DFT results

Crystal  Symmetry  Theory  Bulk modulus [GPa]
orthorhombic Pb<sub>2</sub>FeNbO<sub>6</sub>  Amm2  PET-OMat-S (machine-learned potential)  97